DFT results

compound	symmetry	system	method	result
FeO	P4₂/mmc	constrained to the CuO lattice	PBEsol	mean NN distance 1.930 Å; average nearest-neighbor distance at the 4-coordinate Fe site 1.930 Å
ZnLiPt	I4mm	constrained to the PtAuZn lattice	r2SCAN	mean NN distance 2.627 Å; average nearest-neighbor distance at the 12-coordinate Li site 2.850 Å
Ag₄Rb₃KSe₄	I4mm	shear strain of +1.8% between the [001] and [110] directions	HSE06	mean NN distance 3.011 Å; minimum first-shell coordination distance d_min of K 3.380 Å; first-shell K bond distance (max.) 3.453 Å
ZnCN₂	I4̄2d	uniaxial [110] strain of -1.5%, laterally clamped	r2SCAN	mean NN distance 1.407 Å; minimum first-shell coordination distance d_min of N 1.221 Å; first-shell N bond distance (max.) 1.223 Å